Calculated properties

HfZrO4 in Pc, La on Hf's site, polar orthorhombic phase, Hf and Zr in alternate (001) planes, charge +1, spin 1, about C1 symmetry, nucleus: Zr with 7 O at 2.03 to 2.28 Å, 7.62 Å from the atom with the most spin
functional: PBEsol on HSE06 geometries
remark: a lower, rearranged state exists; the defect's images may have set the spin's place
quadrupole coupling eQVzz/h of ⁹¹Zr: 23.1 MHz
net spin on the atom (in its Voronoi cell): 0.008 electrons

monoclinic zirconium(IV) oxide in P2₁/c, No. 14, N-H pair (N_O–Hᵢ), charge +1, spin 1/2, on the O site with 3 Zr at a mean 2.09 Å, about C1 symmetry, nucleus: Zr with 6 O at 2.05 to 2.23 Å and 1 N at 2.37 Å, 2.37 Å from the atom with the most spin
functional: r²SCAN on HSE06 geometries
remark: this charge is never the stable one
quadrupole coupling eQVzz/h of ⁹¹Zr: -36.7 MHz
net spin on the atom (in its Voronoi cell): 0.006 electrons